DFT results

cubic titanium rhodium germanide Ti$_4$Rh$_7$Ge$_6$ [Im$\bar{3}$m] | DFT (r2SCAN) | absorption of a small sphere in water (400 to 700 nm): 8.8 μm²/μm³ | absorption of a small sphere in water (700 to 1350 nm): 2.9 μm²/μm³
CaLa2MgNi [P4/mmm] | DFT (r2SCAN) | absorption of a small sphere in water (400 to 700 nm): 26 μm²/μm³ | absorption of a small sphere in water (700 to 1350 nm): 6.7 μm²/μm³
tetragonal samarium nickel boride SmNiB$_4$ [I4/mmm] | DFT (r2SCAN) | absorption of a small sphere in water (400 to 700 nm): 18 μm²/μm³ | absorption of a small sphere in water (700 to 1350 nm): 5.9 μm²/μm³
orthorhombic calcium germanide CaGe [Cmcm] | DFT (r2SCAN) | absorption of a small sphere in water (400 to 700 nm): 9.0 μm²/μm³ | absorption of a small sphere in water (700 to 1350 nm): 6.4 μm²/μm³
cubic ordered Hf$_{0.25}$Ti$_{0.75}$N [Pm$\bar{3}$m] | DFT (r2SCAN) | absorption of a small sphere in water (400 to 700 nm): 49 μm²/μm³ | absorption of a small sphere in water (700 to 1350 nm): 1.4 μm²/μm³
hexagonal Ti$_4$CuN$_2$S [P$\bar{6}$m2] | DFT (r2SCAN) | absorption of a small sphere in water (400 to 700 nm): 17 μm²/μm³ | absorption of a small sphere in water (700 to 1350 nm): 5.3 μm²/μm³
orthorhombic PdGe$_3$Te$_4$ [Imm2] | r2SCAN+rVV10 | absorption of a small sphere in water (400 to 700 nm): 9.5 μm²/μm³ | absorption of a small sphere in water (700 to 1350 nm): 2.2 μm²/μm³
orthorhombic intermetallic YPtZn [Pnma] | DFT (r2SCAN) | absorption of a small sphere in water (400 to 700 nm): 20 μm²/μm³ | absorption of a small sphere in water (700 to 1350 nm): 5.0 μm²/μm³
tetragonal lanthanum gold aluminum germanide LaAu$_2$Al$_4$Ge [P4/nmm] | DFT (r2SCAN) | absorption of a small sphere in water (400 to 700 nm): 12 μm²/μm³ | absorption of a small sphere in water (700 to 1350 nm): 6.5 μm²/μm³
tetragonal ordered ZrIn$_{0.75}$Al$_{0.25}$ [P4/mmm] | DFT (r2SCAN) | absorption of a small sphere in water (400 to 700 nm): 14 μm²/μm³ | absorption of a small sphere in water (700 to 1350 nm): 6.7 μm²/μm³
cubic magnesium palladium silicide Mg$_3$Pd$_{20}$Si$_6$ [Fm$\bar{3}$m] | DFT (r2SCAN) | absorption of a small sphere in water (400 to 700 nm): 23 μm²/μm³ | absorption of a small sphere in water (700 to 1350 nm): 4.5 μm²/μm³
hexagonal samarium palladium phosphide SmPdP [P6$_3$/mmc] | DFT (r2SCAN) | absorption of a small sphere in water (400 to 700 nm): 16 μm²/μm³ | absorption of a small sphere in water (700 to 1350 nm): 3.2 μm²/μm³
cubic intermetallic Zr$_6$Co$_{23}$ [Fm$\bar{3}$m] | DFT (r2SCAN) | absorption of a small sphere in water (400 to 700 nm): 11 μm²/μm³ | absorption of a small sphere in water (700 to 1350 nm): 3.6 μm²/μm³
trigonal intermetallic Y$_3$Pd$_2$Zn [P$\bar{3}$m1] | DFT (r2SCAN) | absorption of a small sphere in water (400 to 700 nm): 30 μm²/μm³ | absorption of a small sphere in water (700 to 1350 nm): 8.1 μm²/μm³
cubic intermetallic NbVCrFe [F$\bar{4}$3m] | DFT (r2SCAN) | absorption of a small sphere in water (400 to 700 nm): 11 μm²/μm³ | absorption of a small sphere in water (700 to 1350 nm): 4.1 μm²/μm³
ZrAl2Ge2 [Cmcm] | DFT (r2SCAN) | absorption of a small sphere in water (400 to 700 nm): 7.7 μm²/μm³ | absorption of a small sphere in water (700 to 1350 nm): 4.2 μm²/μm³